Computed values

Q: What does WC give for ordered Zn₀.₅Cd₀.₂₅Hg₀.₂₅S (space group P-42m) (remark: doubtful: it includes the strain energy of another functional's geometry)?
A: The ΔH_mix relative to Cd₃HgS₄ (P-43m) and Zn₃HgS₄ (P-43m) is 5.076 meV per atom.